We ran r²SCAN+rVV10 on tin(II) tetrachloroaluminate (Al2SnCl8) [C2/c] and found that its bulk modulus is 12 GPa.
When GaN5Sr6 [P6_3/mcm] is calculated with r²SCAN+rVV10, the shear modulus is 32 GPa and the Young's modulus is 83 GPa.
When GaGe2Mg6 [Immm] is calculated with r²SCAN+rVV10, the calculated band gap is 0.0 eV.
When the (30-34) surface of W5N6 [P63/mcm] is calculated with r2SCAN, the surface energy is 2.2 J/m².
When CaP4Ru6 [P-6m2] is calculated with r2SCAN, the product of λ and the phonons' mean square energy in r2SCAN, with any correction for spin-orbit coupling is 222 meV² and the logarithmic mean energy of the phonons that couple in r2SCAN, with any correction for spin-orbit coupling is 20.7 meV.
When ZnAlPS [R3m] is calculated with r²SCAN+rVV10, quasi-harmonic to first order, the mean linear thermal expansion from 300 to 1000 K by r2SCAN is 6.3 10⁻⁶/K, the thermal pressure coefficient at 300 K by r2SCAN is 1.35 MPa/K, the mean Grüneisen parameter at 300 K by r2SCAN is 0.76 and the mean linear thermal expansion at 300 K by r2SCAN is 5.4 10⁻⁶/K.
We ran HSE06 on ytterbium(II) bromide (YbBr2) [Pnnm] and found that its calculated least direct gap is 3.14 eV.
When Y5ZrN6 [C2/m] is calculated with r2SCAN, the magnetic moment is 0.0 μB per atom.
When LuInO3 [Ibca] is calculated with r²SCANh, the electronic permittivity is 3.85, the lowest optical vibration at Γ is 89 cm⁻¹ and the highest vibration at Γ, with the longitudinal shift is 633 cm⁻¹.
When ZrSnGe [Cmcm] is calculated with Ziman's formula (on r²SCAN's electron-phonon coupling, with PBEsol's spin-orbit correction), the rise of the phonon-limited resistivity with temperature at 300 K in r2SCAN, with any correction for spin-orbit coupling is 0.358 % per K.
We ran HSE06 on O4TiV2 [Fd-3m] and found that its calculated band gap is 2.0 eV.
When Fe2Ga3Mn4 [P-3m1] is calculated with r2SCAN, the bulk modulus is 98 GPa.
When Hf2ZnC [Cmcm] is calculated with the Boltzmann equation for a metal (on r²SCAN's electron-phonon coupling, with PBEsol's spin-orbit correction), the mean free path of electrons at 300 K in r2SCAN, with any correction for spin-orbit coupling is 6.7 nm, the phonon-limited resistivity at 300 K in r2SCAN, with any correction for spin-orbit coupling is 31.37 μΩ cm, the resistivity at 300 K of a square wire 8 nm wide in r2SCAN, with any correction for spin-orbit coupling is 34.8 μΩ cm, the Drude lifetime of the electrons at 300 K in r2SCAN, with any correction for spin-orbit coupling is 11.5 fs, the ratio of the highest to the lowest resistivity by direction is 2.23 and the phonon-limited resistivity at 300 K along the best direction is 24.09 μΩ cm.
We ran r2SCAN on NiPd2Sn4 [C2/m] and found that its volume is 20 Å³ per atom.
We ran HSE06 on CsCuLa2Se4 [Cmcm] and found that its calculated band gap is 1.9 eV.
We ran r2SCAN on CuAl2-type dichromium boride and found that its root-mean-square Fermi velocity is 2.99 10⁵ m/s, its plasma frequency along a is 3.48 eV, its plasma frequency along b is 3.48 eV and its plasma frequency along c is 5.31 eV.
When lutetium carbodiimide (Lu2(CN2)3) [R-3c] (temperature: 300) is calculated with HSE06, the lattice thermal conductivity in its best direction at 300 K by the Boltzmann equation in HSE06 is 5.39 W/(m K), the mean lattice thermal conductivity with one isotope of each element at 300 K by the Boltzmann equation in HSE06 is 3.93 W/(m K), the share of the heat-carrying phonons' scattering that is by four-phonon collisions at 300 K by the Boltzmann equation in HSE06 is 36.9 %, the free path beyond which half of the heat is carried at 300 K by the Boltzmann equation in HSE06 is 23.3 nm, the lattice thermal conductivity along a at 300 K by the Boltzmann equation in HSE06 is 3.20 W/(m K) and the lattice thermal conductivity along b at 300 K by the Boltzmann equation in HSE06 is 3.20 W/(m K).
When HfLaRh [P4/nmm] is calculated with r²SCAN+rVV10, the formation energy is -0.6 eV per atom.
We ran r2SCAN on zinc-blende GeSi [F-43m] (temperature: 100) and found that its lattice thermal conductivity along c at 100 K by the Boltzmann equation in r2SCAN is 478.79 W/(m K).
We ran r2SCAN on CdInPS [R3m] and found that its shear modulus is 26 GPa and its Young's modulus is 68 GPa.
We ran r2SCAN on Si2BP [R3m] and found that its magnetic moment is 0.0 μB per atom.
When Mn5Fe [Cmmm] is calculated with r2SCAN, the bulk modulus is 81 GPa.
We ran r²SCAN+U+rVV10 on TiICl2 [P-1] and found that its formation energy is -1.6 eV per atom.
We ran HSEsol on Al2Te6Zn3 [C2] and found that its calculated band gap is 2.3 eV.